DFT results

Li2SO4 (Cmcm), neutral V_Li defect (4-fold site), calculated in a cell of 42 atoms | r2SCAN (remark: doubtful: the moment doesn't fit the electron count, so bands are partly filled on this k-mesh) | net spin moment of the cell 0.772 μB | largest spin moment on one atom 0.058 μB
Au3In4Bi3 (P3m1), (11-20) surface, 6.7 Å film | PBEsol | theoretical band gap 0.00 eV
ZrV2O7 (Pa-3), W substituting for V, 1 in 8 | HSE06 | theoretical widest gap near the Fermi level 3.142 eV | largest spin moment on one atom 0.445 μB [experiment: undoped ZrV2O7 (Pa-3): optical gap 2.05 eV (ceramic, 298 K, UV-vis absorption)]
yttrium scandium indium selenide Y2ScIn3Se6 (C2/m) | HSE06 | theoretical smallest direct gap 1.503 eV